compound, system, theory, remark, result
elementary step AlCl3* → AlCl2* + Cl* on IrAl(110) (Al/Ir termination) precovered with 7.8 Cl nm⁻², 1.02 nm² cell, RPBE//rev-vdW-DF2, "the layer rearranges into a higher form than its reference, and a lower one may exist; only an estimate, as no saddle converged; the clean surface's value is doubtful", "coverage-induced shift of the transition-state energy from its clean-surface value, both relative to the gas phase 3.76 eV"
bcc tantalum metal, "cobalt–vacancy pair moving on the tantalum sublattice, path: the lowest for long-range travel", PBEsol, -, migration barrier 1.63 eV
"Zn+Si co-substituted Al0.67Sc0.33N in the zinc blende structure (cation site fractions: Zn 2.08%, Si 2.08%)", "stress-free, one quasi-random Al30Sc16SiZnN48 cell", LDA, not checked against measurements, a-axis length 4.494 angstrom
"F-covered Ir(100) at a coverage of 10.2 F atoms/nm², starting from the clean surface", "removal of one surface atom as IrF6(g), 1.18 nm² cell", RPBE//r²SCAN+rVV10, not checked against measurements; an upper bound, "energy required for removal at the least strongly held site found, any ligands being taken from the surface 2.93 eV"